Computed values

titanium (Fm-3m) | DFT-LDA | bulk modulus 125 GPa [experimental value: Ti (P63/mmc): bulk modulus 107.7 GPa (293 K)]
zinc blende aluminum arsenide | GFN1-xTB (tight binding) | bulk modulus 66 GPa [experimental value: bulk modulus 74 GPa (zincblende)]
Al3As2Sb (I-4m2) | SevenNet-l3i5 (machine-learned potential) | bulk modulus 60 GPa
Al4P3As (Amm2) | GFN1-xTB (tight binding) | bulk modulus 70 GPa
Te2PbO6 (P2_1/c) | MACE-MPA-0 (machine-learned potential) (remark: doubtful: it relaxed to a cell whose proportions differ from the given one's by over 8%) | bulk modulus 29 GPa
chromium monophosphide (P6_3/mmc), starting model isostructural with NiAs | PET-OMat-S (machine-learned potential) | bulk modulus 181 GPa
ScInAlN3 (C2/m) | SevenNet-l3i5 (machine-learned potential) | bulk modulus 177 GPa
Ba2ZrPbO6 (P4/mmm) | r2SCAN meta-GGA | bulk modulus 148 GPa
Ca3CTe (Pm-3m) | RPBE | bulk modulus 44 GPa
Hf4CN2 (Cmme) | PET-OMAD-S (machine-learned potential) | bulk modulus 211 GPa
zinc blende cadmium sulphide | DFT (PBE) | bulk modulus 54 GPa [experimental value: CdS (P63mc): bulk modulus 61.5 GPa]
NiAs-type platinum monobismuthide | MACE-MPA-0 (machine-learned potential) | bulk modulus 101 GPa
SnGeC14 (Amm2) | SevenNet-0 (machine-learned potential) | bulk modulus 331 GPa
B1 indium(III) antimonide | DFT (PBEsol) | bulk modulus 58 GPa [experimental value: InSb (F-43m): bulk modulus 48.31 GPa]
Sb4GaVS10 (Cm) | PET-MAD-S 1.6 (machine-learned potential) | bulk modulus 25 GPa
TiTaNbC3 (P-3m1), P-3m1 order with 33% unlike pairs | SevenNet-0 (machine-learned potential) | bulk modulus 279 GPa